Ag<sub>3</sub>In<sub>2</sub>V<sub>3</sub>O<sub>12</sub> (Ia-3d, cubic)
functional: r²SCAN+U
D<sub>calc</sub>: 5.72 g/cm^3
ΔE vs. competing phases: 18 meV atom⁻¹

Li<sub>3</sub>Se<sub>4</sub> (P-6m2, hexagonal)
functional: r²SCAN+rVV10
D<sub>calc</sub>: 3.88 g/cm^3
E<sub>coh</sub>: 3.05 eV/atom
N(E<sub>F</sub>): 0.356 per eV per atom

Ag<sub>3</sub>Sb<sub>3</sub>Te<sub>2</sub> (P4/mmm, tetragonal)
functional: r²SCAN
D<sub>calc</sub>: 7.62 g/cm^3
ΔE vs. competing phases: 167 meV atom⁻¹
E<sub>coh</sub>: 2.50 eV/atom
N(E<sub>F</sub>): 0.58 per eV per atom

SbBr3 (R-3c)
functional: r²SCAN
D<sub>calc</sub>: 4.53 g/cm^3
E<sub>coh</sub>: 2.25 eV/atom
lab value: SbBr3 (phase not stated): density = 4.35 g/cm³ (298 K), cohesive energy = 2.25 eV per atom (heats of formation)

InSnSbO<sub>6</sub> (P4<sub>2</sub>nm, tetragonal)
functional: r²SCAN
D<sub>calc</sub>: 6.84 g/cm^3
ΔE vs. competing phases: 3 meV atom⁻¹
E<sub>coh</sub>: 4.57 eV/atom

MgZr<sub>2</sub>N<sub>3</sub> (Pnma, orthorhombic)
functional: r²SCAN
D<sub>calc</sub>: 5.95 g/cm^3
ΔE vs. competing phases: 5 meV atom⁻¹
E<sub>coh</sub>: 6.32 eV/atom
N(E<sub>F</sub>): 0.16 per eV per atom

Sc<sub>2</sub>AsTe (R-3m, rhombohedral)
functional: r²SCAN
D<sub>calc</sub>: 5.31 g/cm^3
ΔE vs. competing phases: 13 meV atom⁻¹
E<sub>coh</sub>: 4.83 eV/atom
N(E<sub>F</sub>): 0.52 per eV per atom

Cs<sub>2</sub>NiSe<sub>16</sub> (P-4b2, tetragonal)
functional: r²SCAN+rVV10
D<sub>calc</sub>: 4.77 g/cm^3
ΔE vs. competing phases: -1 meV atom⁻¹
E<sub>coh</sub>: 2.95 eV/atom

NbTe<sub>3</sub>Br (C2/c, monoclinic)
functional: r²SCAN+rVV10
D<sub>calc</sub>: 5.79 g/cm^3
ΔE vs. competing phases: 39 meV atom⁻¹
E<sub>coh</sub>: 3.67 eV/atom

V<sub>5</sub>Ge<sub>3</sub> (I4/mcm, tetragonal)
functional: r²SCAN
D<sub>calc</sub>: 7.08 g/cm^3
ΔE vs. competing phases: -34 meV atom⁻¹
E<sub>coh</sub>: 4.80 eV/atom
N(E<sub>F</sub>): 0.34 per eV per atom

Na2In2Bi2Sb5As (Pmn21)
functional: r²SCAN
D<sub>calc</sub>: 5.82 g/cm^3
ΔE vs. competing phases: 19 meV atom⁻¹
E<sub>coh</sub>: 2.50 eV/atom

HfNb6Mo5 (P3m1)
functional: r²SCAN
D<sub>calc</sub>: 9.84 g/cm^3
E<sub>coh</sub>: 6.16 eV/atom
N(E<sub>F</sub>): 0.985 per eV per atom

AlVO3 (R3c)
functional: r²SCAN+U
D<sub>calc</sub>: 4.48 g/cm^3
ΔE vs. competing phases: 42 meV atom⁻¹

Ba<sub>2</sub>TaO<sub>4</sub> (I4/mmm, tetragonal)
functional: HSE06
D<sub>calc</sub>: 7.74 g/cm^3
ΔE vs. competing phases: 82 meV atom⁻¹

Lu3MgCu4Sn4 (P-43m)
functional: r²SCAN
D<sub>calc</sub>: 8.41 g/cm^3
ΔE vs. competing phases: 23 meV atom⁻¹
E<sub>coh</sub>: 4.10 eV/atom
N(E<sub>F</sub>): 0.29 per eV per atom

ZrSeS (P3m1, trigonal)
functional: r²SCAN+rVV10
D<sub>calc</sub>: 4.62 g/cm^3
ΔE vs. competing phases: 0 meV atom⁻¹
E<sub>coh</sub>: 5.60 eV/atom

Th5OsTe4 (P4/m)
functional: r²SCAN+rVV10
D<sub>calc</sub>: 11.25 g/cm^3
ΔE vs. competing phases: 253 meV atom⁻¹
E<sub>coh</sub>: 5.95 eV/atom
N(E<sub>F</sub>): 0.80 per eV per atom

NiAs-type PtBi (P63/mmc)
functional: r²SCAN
D<sub>calc</sub>: 14.58 g/cm^3
ΔE vs. competing phases: -54 meV atom⁻¹
E<sub>coh</sub>: 4.26 eV/atom
N(E<sub>F</sub>): 0.44 per eV per atom

Li<sub>2</sub>Zr<sub>2</sub>Rh<sub>2</sub>TlSb (P-4m2, tetragonal)
functional: r²SCAN
D<sub>calc</sub>: 8.97 g/cm^3
ΔE vs. competing phases: 66 meV atom⁻¹
E<sub>coh</sub>: 4.45 eV/atom

r-boron nitride
functional: r²SCAN+rVV10
D<sub>calc</sub>: 2.34 g/cm^3
ΔE vs. competing phases: -1229 meV atom⁻¹
E<sub>coh</sub>: 6.96 eV/atom
lab value: density = 2.25 g/cm³ (rhombohedral); BN (phase not stated): cohesive energy = 308.48 kcal/mol (single crystal, atomization enthalpy at 298.15 K)

BaNi<sub>4</sub> (P-3, trigonal)
functional: PBEsol
D<sub>calc</sub>: 6.46 g/cm^3
ΔE vs. competing phases: 70 meV atom⁻¹
N(E<sub>F</sub>): 1.53 per eV per atom

Cu<sub>2</sub>Ta<sub>4</sub>O<sub>11</sub> (P2<sub>1</sub>/c, monoclinic)
functional: r²SCAN+U
D<sub>calc</sub>: 8.16 g/cm^3
ΔE vs. competing phases: 21 meV atom⁻¹

cubic thulium dihydride
functional: r²SCAN
D<sub>calc</sub>: 8.78 g/cm^3
N(E<sub>F</sub>): 0.19 per eV per atom
lab value: density = 8.61 g/cm³ (fluorite)

K<sub>2</sub>Na<sub>5</sub>F (P-3m1, trigonal)
functional: r²SCAN
D<sub>calc</sub>: 1.21 g/cm^3
E<sub>coh</sub>: 1.68 eV/atom
N(E<sub>F</sub>): 0.399 per eV per atom